{"formula": "monoclinic ordered Hf0.5Ti0.5O2", "sg": "C2/m, no. 12", "xc": "LAK", "orientationally averaged effective hole mass (harmonic average) [m₀]": 3.405}
{"formula": "orthorhombic YTlBr4", "sg": "Cmmm, no. 65", "case": "uniaxially strained by +2.25% along [001], zero transverse strain", "xc": "PBEsol", "remark": "without LO-TO splitting", "ω_max(Γ) [cm-1]": 191}
{"formula": "GeBiSbS4", "case": "sheet", "xc": "PW91", "VBM depth below vacuum [eV]": 5.97}
{"formula": "tetragonal LiPt6Pd", "sg": "P4/mmm, no. 123", "case": "uniaxial [001] strain of -1%", "xc": "PBE", "density of electronic states g(E) within roughly 0.2 eV on either side of the Fermi level [states/eV per atom]": 1.071, "elastic strain energy [meV atom⁻¹]": 0.703, "axial stress under uniaxial loading (tensile positive) [GPa]": -1.476}
{"formula": "hexagonal GeC", "sg": "P6_3/mmc, no. 194", "xc": "rev-vdW-DF2", "density of electronic states g(E) within roughly 0.2 eV on either side of the Fermi level [states/eV per atom]": 0.285, "average vF [10⁵ m/s]": 6.726, "relative total energy (Imm2 phase taken as zero) [meV atom⁻¹]": 501.8}
{"formula": "monoclinic CuAlW2O8", "sg": "P2, no. 3", "xc": "PBEsol", "remark": "doubtful", "orientationally averaged effective hole mass (harmonic average) [m₀]": 1.834}
{"formula": "orthorhombic MgSiN2", "xc": "PBEsol", "orientationally averaged effective hole mass (harmonic average) [m₀]": 1.404}
{"formula": "cubic K2TaBiO6", "sg": "Fm-3m, no. 225", "xc": "r2SCAN", "lowest optical phonon frequency at Γ (imaginary shown as negative) [cm-1]": 95.15}